Simulation summary

[optB88-vdW//rev-vdW-DF2] Co(CH2CHCH2)(CO)_ads on cobalt (0001) (remark: the same calculation in rev-vdW-DF2 missed its lab check): formation energy taking Co(s), CH4(g), H2O(g) and H2(g) as the reference states = 3.96 eV
[r²SCAN] amorphous InGaZnO4, O atom (bonded to 3 In and 1 Zn; 2.99 Å from the defect) at interstitial H (charge +1; as a hydroxyl; nearest metals Zn at 2.2 Å, Zn at 2.4 Å, Zn at 2.7 Å, In at 2.7 Å and In at 2.9 Å) (remark: not checked against measurements; a learned potential made the glass; without the cell's charged background, about 0.2 eV higher per unit of positive charge; with the core hole its sign may differ): O 1s BE shift (initial state only) vs. mean O BE of the defect-free film = -0.01 eV, initial-state oxygen 1s core-electron binding energy minus that of the same atom without the defect = 0.03 eV